Computed values

| crystal | space group | case | functional | theoretical VBM–CBM gap [eV] |
|---|---|---|---|---|
| LiScBi2O6 | #146 | - | revPBE0 | 2.5 |
| TlAuCdS2 | #13 | on the lattice of TlAgCdS2 | GW (G0W0@r2SCAN) | 1.6 |
| LaPtGa3 | #107 | - | AM05 | 0.0 |
| HfNiGa2 | #63 | - | GAM | 0.0 |
| MnCoGe | #194 | - | HISS | 0.0 |
| SnSi8C | #160 | at 3 GPa | DFT (PBEsol) | 0.0 |
| LiGaCl4 | #82 | - | WC | 4.8 |
| Ti2Ir3CuSi4 | #115 | - | optB86b-vdW | 0.0 |